First-principles data

Formula	Space group	Theory	Remark	Result
RbScSbH	P3m1	DFT-PBEsol	doubtful	harmonic mean of the directional hole effective masses 1.153 mₑ
BeZnSe2	#115	PET-OMAD-S (machine-learned potential)	-	average volume per atom 19.5 Å³/atom
Sn2BiSbSe5	#160	rVV10	without LO-TO splitting	highest phonon wavenumber at q = 0 (without LO–TO splitting) 182 cm⁻¹
In2GaAsSb2	#115	hybrid DFT (HSE06)	doubtful: the gap is so narrow that the bands may be inverted	electron effective mass 0.02 mₑ